## Se solute atom at the [001] symmetric tilt Σ5 (310) grain boundary in face-centred cubic Cu, one solute atom per 0.81 nm²
DFT (r2SCAN) results
remark: this method missed its lab check
energy change on moving the solute from a substitutional site in bulk Cu to the most stable segregation site: -0.92 eV

## Sn segregant at the N-terminated Cu(111)/TiN(111) coincidence interface, substituting for Cu 0.8 Å from the interface plane, one solute atom per 0.66 nm², matched at 4:3 surface cells, rotated by 30°, TiN strained by -2.4% and -2.4%
DFT (r2SCAN) results
remark: not checked against measurements; an idealized interface, with no sites tried inside the TiN
segregation energy relative to a substitutional site in bulk Cu (negative = favorable segregation): 0.61 eV

## Mg at the coincidence interface of Cu(111) with O-terminated α-quartz SiO2(0001), most stable interstitial site, one solute atom per 0.66 nm², matched at 4:1 surface cells, rotated by 0°, SiO2 strained by 2.8% and 2.8%
DFT (r2SCAN) results
remark: not checked against measurements; an idealized interface, with no sites tried inside the SiO2
segregation energy relative to a substitutional site in bulk Cu (negative = favorable segregation): -2.03 eV

## Si segregant at the coincidence interface between Cu(111) and β-Si$_3$N$_4$(0001), substituting on the most compressed Cu site, one solute atom per 0.50 nm², matched at 9:1 surface cells, rotated by 0°, Si3N4 strained by -0.3% and -0.3%
DFT (r2SCAN) results
remark: not checked against measurements; an idealized interface, with no sites tried inside the Si3N4
segregation energy relative to a substitutional site in bulk Cu (negative = favorable segregation): -0.04 eV